First-principles data

Crystal & Symmetry & Method & Minimum distance from Ru to its nearest neighbors [Å] & d_max from Ru to its first coordination shell [Å] \\
\hline
RuNiGe2 & P21 & PBE & 2.460 & 3.041 \\